Computed values

[PET-OMat-S (machine-learned potential)] Nb5Ta4 in P-3m1, Hf_Ta (next to 8 Nb), 1/16 substitution: substitution energy = 0.27 eV